Simulation summary

Within r²SCAN+U, ZnNiRhO4 [Imma, no. 74] is found to have an elastic constant C11 of 258 GPa, an elastic constant C12 of 123 GPa, an elastic constant C13 of 147 GPa, an elastic constant C22 of 292 GPa, an elastic constant C23 of 151 GPa and an elastic constant C33 of 247 GPa.